crystal & space group & method & result \\
\hline
TiSiC2 & Pmc21 & TASK & harmonic average of the effective mass of holes over crystal directions 0.509 m_e \\
Bi4Sc2Ba3 & C2/m & r2SCAN & harmonic average of the effective mass of holes over crystal directions 0.586 m_e; isotropic shear modulus μ (Hill approximation) 13.08 GPa; VRH-averaged elastic modulus E 33.32 GPa; polycrystalline Poisson's ratio ν (Hill average) 0.274; polycrystalline P-wave velocity 2.601 km s⁻¹ \\
AuAgRb2H6 & I4/mmm & MS-PBEl & harmonic average of the effective mass of holes over crystal directions 0.479 m_e \\
AlGa2Si3P3 & Cm & r2SCAN+D4 & harmonic average of the effective mass of holes over crystal directions 0.298 m_e; mixing energy relative to AlSiP and GaSiP in the R3m structure 1.628 meV/atom \\